Calculated properties

gas-phase reaction e + Co(PF3)3 → PF3⁺ + Co(PF3)2 + 2e by B2GP-PLYP-D3(BJ)//ωB97X-D3(BJ) (remark: not checked against measurements; the double hybrid and the other functionals disagree; spin-contaminated; an electronic state is unsure) -> thermodynamic threshold (T = 0 K) 14.08 eV
gaseous Hf(MeCp)2Me(OMe), name: methoxo(methyl)bis(methylcyclopentadienyl)hafnium by ωB97M-V without VV10//ωB97X-D3(BJ) (remark: not checked against measurements) -> mean electronic polarisability at zero frequency 28.8 Å3
amorphous InGaZnO4 with a low mass density of 5.24 g cm⁻³, O atom (bonded to 1 In, 2 Ga and 1 Zn; 3.91 Å from the defect) at an O vacancy (charge 0; the missing O was bonded to 2 In and 2 Zn; nearest metals In at 2.1 Å, In at 2.1 Å, Zn at 2.5 Å, Zn at 2.6 Å and Ga at 3.7 Å) by LAK on r²SCAN geometries (remark: such values missed their lab check; a learned potential made the glass; includes a lasting rearrangement of the glass) -> ¹⁷O QCC (C_Q) -2.64 MHz
step in which adsorbed CH3C(O)2CHC(C)O and adsorbed O react to give adsorbed CH3C(O)2CC(C)O and adsorbed OH on Mo(110) by RPBE//rev-vdW-DF2 (remark: not checked against measurements) -> energy change of the surface reaction, each species adsorbed on its own 1.32 eV
pristine Cu(111) compared to a-SiO2 with a surface OH density of 4.1 per nm², initial uptake of tetrakis(dimethylamido)zirconium after the inhibitor bis(dimethylamino)dimethylsilane (100 Pa; a layer with a one-molecule gap in each cell wherever it stays), gas-phase precursor at a pressure of 10 Pa by transition-state theory on optB88-vdW//r²SCAN+rVV10 (no better than guessing on published processes) (remark: r2SCAN+rVV10 missed its lab check on sticking probabilities; first steps on ideal surfaces, not a film's selectivity; one patch of a glass that a learned potential made; the slab has a lower form; this approach missed its lab check on selectivity; uptake on Cu(111) may be too high; uptake on SiO2 may be too high) -> lg of the substrate-to-substrate uptake rate ratio, Cu(111) divided by SiO2, T = 150 °C 0.0, lg of the substrate-to-substrate uptake rate ratio, Cu(111) divided by SiO2, T = 250 °C -0.1, lg of the substrate-to-substrate uptake rate ratio, Cu(111) divided by SiO2, T = 350 °C -0.9
an isolated pair of neutral Be and N atoms, lowest electronic state found, the interaction energy over the bare nuclei's repulsion by scalar-relativistic r²SCAN (remark: not checked against measurements) -> screening function φ(0.25 Å) 0.291, screening function φ(0.3 Å) 0.232, screening function φ(0.35 Å) 0.186, screening function φ(0.4 Å) 0.152, screening function φ(0.45 Å) 0.127, screening function φ(0.5 Å) 0.108
gas-phase dissociation As(vinyl) → As + C2H3 by r²SCAN-D4//ωB97X-D3(BJ) (remark: not checked against measurements) -> bond cleavage energy at 0 K 2.86 eV
amorphous Al2O3 with 7.2×10¹⁴ OH/cm², reaction O-H* + Hf(NMe2)4 → O-Hf(NMe2)3* + HNMe2 (Hf(NMe2)4 = tetrakis(dimethylamido)hafnium) at a full inhibitor layer of acetic acid (bound by AcOH + OH* → C2H3O2* + H2O; 5.4 per nm²), less one molecule per cell,, 10 Pa gas pressure, 1.11 nm² cell by transition-state theory on r²SCAN+rVV10 (remark: not checked against measurements; from a constrained structure, not a true saddle; one patch of a glass that a learned potential made; the reference layer relaxed to a lower form; the slab has a lower form; with estimated vibrations) -> log10(ν / s⁻¹) of the reaction out of the adsorbed state at 250 °C 13.1, log10(k/s⁻¹) from the adsorbed state at 250 °C -8.1
SiPh(OMe)3 adsorbed on amorphous HfO2 with 6.7 OH per nm², molecular adsorption, coverage 0.42 nm⁻² by r²SCAN+rVV10 (remark: one small patch, and a learned potential made the glass) -> closest bonding distance of adsorbate O to surface Hf 2.39 angstrom, largest change in d(Si–O) from the free to the adsorbed molecule 0.035 angstrom, largest change in d(C–O) from the free to the adsorbed molecule 0.019 angstrom
Si-N hydrolysis of Si(OSiH3)2(NH2)-NHSiH3 (SiON cluster model) by H2O(l), extra explicit H2O: 3, medium: pure water, path: associative, not the lowest found by ωB97M-V/SMD//B3LYP-D4 (remark: this method missed its lab check; ωB97M-V's Si-N barriers are far below those from measured etch rates) -> Gibbs free energy barrier at 25 °C (largest rise from the reactants or any preceding minimum) 88.5 kJ/mol
GeCl4 on a clean germanium (100) surface, p(2×2) reconstruction with asymmetric (buckled) dimers, molecular adsorption, coverage 0.78 nm⁻² by RPBE-D3//r²SCAN+rVV10 (remark: the same calculation in r2SCAN+rVV10 missed its lab check; at best metastable, as a reacted form is lower in r2SCAN+rVV10) -> ΔE_ads (negative means binding) -0.41 eV
alpha-quartz silica, oxygen–oxygen complex (O_i–O_i), charge +1, C1 but nearly C2 symmetry, local vibrational mode: the only one, mainly a stretch of O-O by r²SCAN -> KE(O)/KE(mode) for one of the defect's two O atoms 0.50, proportion of the vibrational mode's kinetic energy carried by the other atom of the defect's O pair 0.50, angle of the mode eigenvector to the crystallographic c axis at the second of the defect's two oxygen atoms 27 deg
gas-phase reaction Ge(SiH3)4 → Ge(SiH3)3 + SiH3 by a collision-limit estimate on r²SCAN-D4//PBE0-D3(BJ) (remark: not checked against measurements) -> log₁₀ of the upper-bound high-pressure-limit rate coefficient in s⁻¹ at 200 °C -10.7, log₁₀ of the upper-bound high-pressure-limit rate coefficient in s⁻¹ at 300 °C -5.5, log₁₀ of the upper-bound high-pressure-limit rate coefficient in s⁻¹ at 400 °C -1.9
wurtzite gallium nitride, germanium on the nitrogen site (Ge_N), charge +1, spin 1, about C3v symmetry, nucleus: Ga with 4 N at 1.94 to 1.97 Å, 3.69 Å from the atom with the most spin, mean of 6 alike by PBEsol on HSE06 geometries (remark: the isotropic part lacks core polarization) -> ⁶⁹Ga isotropic hyperfine coupling -4.26 MHz, ⁶⁹Ga anisotropic hyperfine parameter b (A∥ = a + 2b) 0.26 MHz
amorphous In-Ga-Zn oxide (In:Ga:Zn = 4:1:1), O vacancy holding one H (charge 0; with one electron trapped on metals) by LAK on r²SCAN geometries (remark: not checked against measurements; a learned potential made the glass; such forms are almost never the stable ones; most sites may ionize in a larger cell; some sites aren't minima in HSE06; some sites ionize in HSE06) -> site-averaged root-mean-square width of the overall ESR hyperfine envelope from In, Ga and H nuclei (7 sites) 225.5 mT, lowest root-mean-square width of the overall ESR hyperfine envelope from In, Ga and H nuclei among 7 sites 81.6 mT, highest root-mean-square width of the overall ESR hyperfine envelope from In, Ga and H nuclei among 7 sites 502.7 mT, 1σ spread over 7 sites in the rms width of the full EPR spectrum due to In, Ga and H hyperfine splittings 156.4 mT
reaction Al(C2H5)2(Cp)* → Al(C2H5)2* + (Cp)* on Al-terminated Al3Ti(110) by RPBE//rev-vdW-DF2 (remark: the barrier may be far too high, as the path may not begin at the reactant's lowest pose; DFT didn't follow the whole path) -> transition-state level on the energy profile, with the gas-phase reactant as zero 0.63 eV
vapor-phase conversion of GeH4 and AlCl3 into GeH3Cl and AlHCl2 by exchange of ligands by PW6B95-D3(BJ)//ωB97X-D3(BJ) (remark: not checked against measurements) -> ΔHr(T = 298 K) 78.0 kJ/mol
Nb(110) with 0.8×10¹⁴ F/cm² on its terrace, etch step *Nb + *F → NbF(g) (the Nb is an adatom, and takes F from the terrace), 1.23 nm² supercell by rev-vdW-DF2//r²SCAN+rVV10 (remark: not checked against measurements; its electronic state is in doubt) -> ΔE_rxn before desorption of the products 0.44 eV, reaction energy to the most stable adsorbed product state found 0.14 eV
O-vacancy defect near the interface of an amorphous Al2O3 film on amorphous In3GaZn2O8, d = 1.1 Å from interface 1 into a-In3GaZn2O8, first shell 1 Ga / 1 In / 1 Zn by TASK (remark: one site in one model; one charge is only metastable; the glass itself may hold the carrier; includes a wider rearrangement of the stack; not converged with the cell's size; a lower structure may be missing; the same calculation in HSE06 missed its lab check) -> (+2/+1) charge transition level above the VBM of amorphous In3GaZn2O8 2.21 eV, (+2/0) charge transition level above the VBM of amorphous In3GaZn2O8 2.12 eV
wurtzite BeO in P63mc, interstitial Na by HSE06 (remark: this charge state isn't settled) -> nearest-neighbour distance dNN of Na (neighbour: O), charge -1 1.90 angstrom
the gas-phase dissociation BCl2(OtBu)⁻ → BCl2 + OtBu⁻ by ωB97M-V//ωB97X-D3(BJ) (remark: not checked against measurements; the ion is at best metastable; a dipole-bound anion wouldn't show in this basis) -> ΔE of dissociation at 0 K 3.73 eV
amorphous indium gallium zinc oxide with an atomic ratio of In:Ga:Zn = 1:1:2, O atom (neighbours Zn at 1.86 Å (which has 3 O), Ga at 1.87 Å (4 O), In at 2.27 Å (6 O); 3.2 Å from the defect) at an O vacancy (charge +1; the missing O was bonded to 1 In, 1 Ga and 2 Zn; nearest metals In at 1.8 Å, Zn at 2.4 Å, Zn at 2.4 Å, Ga at 2.7 Å and Zn at 3.4 Å) by r²SCAN (remark: a learned potential made the glass; this form is never the stable one in HSE06) -> s-channel spin population in the atom's projector augmented-wave sphere 0.002 electrons, α minus β p-electron population in the atom's PAW sphere 0.057 electrons
the second transition state in the aqueous cleavage of the Si-Si bond of SiH(OH)2-SiH3 (a cluster model of silicon) by HF, 3 further explicit waters, etchant at 1 mol/L, associative path; at this point: Si-Si breaks and 3 H transfers by ωB97M-V/SMD//B3LYP-D4 -> Wiberg bond order (WBO) of the silicon–silicon bond to the leaving group 0.19, net atomic charge of the silicon centre from intrinsic atomic orbitals 1.68 e, IAO charge on the leaving Si -0.28 e
TaSi2 (tantalum disilicide) in P6222, no. 180, copper diffusion via vacancies, substituting for Ta, as a complex with a vacant Ta site by r²SCAN (remark: not checked against measurements) -> vacancy–solute binding energy, positive for attraction 0.13 eV
the gas-phase silylation ZnCl2 + SiHCl3 → Zn(SiCl3)Cl + HCl by ωB97X-D3(BJ) -> activation entropy ΔS‡ at 298 K and 1 bar for the singlet pathway from isolated reactants -125.6 J/(mol K), zero-point energy of the singlet transition state relative to the separated reactants -5.4 kJ/mol
gas-phase reaction SiI(CH3)3 → Si(CH2)(CH3)2 + HI by ωB97M(2)//PBE0-D3(BJ) (remark: not checked against measurements) -> ΔHr(T = 298 K) 312.9 kJ/mol
surface-bound (CH3)3CN on the (110) facet of tungsten, supercell area of 1.14 nm² by rev-vdW-DF2 (remark: not checked against measurements; the surface itself rearranges; a forced packing, past saturation) -> E_f/adsorbate (mean) at 4.4 per nm², gas references CH4, NH3 and H2 1.73 eV
CaSi (calcium monosilicide) in Cmcm, no. 63, complex of one Si atom on an Ca site and one Ca vacancy by PBEsol (remark: the same calculation in r2SCAN missed its lab check on diffusion in compounds; a lower path may exist) -> migration barrier along the a axis 0.87 eV, Qa (E_f + Em), stoichiometric crystal at 300 °C 4.24 eV, Em along b 0.87 eV, b-axis diffusion activation energy, E_f + Em, stoichiometric crystal at 300 °C 4.24 eV, Em along c 0.70 eV, activation energy for diffusion along c (formation + migration), stoichiometric crystal at 300 °C 4.06 eV
amorphous indium gallium zinc oxide with an atomic ratio of In:Ga:Zn = 3:1:2, In atom (bonded to 6 O; 3.49 Å from the defect) at interstitial H (charge +1; as a hydroxyl; nearest metals Zn at 2.5 Å, In at 2.5 Å, Zn at 2.7 Å, In at 2.8 Å and Ga at 3.5 Å) by r²SCAN (remark: such values missed their lab check, which had only other elements; a learned potential made the glass; includes a lasting rearrangement of the glass; the sign means little, as η is near 1) -> ¹¹⁵In quadrupolar coupling constant C_Q -203 MHz, quadrupolar asymmetry parameter ηQ 0.97
alpha-quartz GeO2 in P3121, vacancy of O next to interstitial H, charge 0, spin 1/2, about C1 symmetry, nucleus: Ge with 3 O at 1.78 to 2.17 Å, 2.78 Å from the atom with the most spin by HSE06 (remark: this charge is never the stable one; the isotropic part lacks core polarization) -> smallest-magnitude principal value of the ⁷³Ge hyperfine tensor -619 MHz, intermediate-magnitude principal value of the ⁷³Ge hyperfine tensor -622 MHz, principal ⁷³Ge HFCC of greatest magnitude -629 MHz
amorphous indium zinc oxide with an atomic In:Zn ratio of 1:1, O atom (neighbours Zn at 2.00 Å (which has 4 O), Zn at 2.02 Å (4 O), Zn at 2.09 Å (4 O), In at 2.20 Å (6 O); 3.44 Å from the defect) at an O vacancy (charge 0; the missing O was bonded to 1 In and 3 Zn; nearest metals In at 1.7 Å, Zn at 1.7 Å, Zn at 1.7 Å, Zn at 2.6 Å and Zn at 3.3 Å) by LAK with a full core hole on r²SCAN geometries (remark: such values missed their lab check; a learned potential made the glass) -> E_onset(with defect) − E_onset(without defect) for the same atom's O K-edge absorption 0.33 eV, O K-edge NEXAFS centroid shift referenced to the same atom without the defect -0.19 eV
CaF2 (calcium fluoride) in Fm-3m, no. 225, vacancy–vacancy complex (V_F–V_Ca), charge -1, atom: F with 3 Ca at 2.24 to 2.25 Å, 2.6 Å from the defect by r²SCAN -> ground-state Bader charge of F -0.83 e, shift in the QTAIM atomic charge of F from its value in the defect-free crystal 0.02 e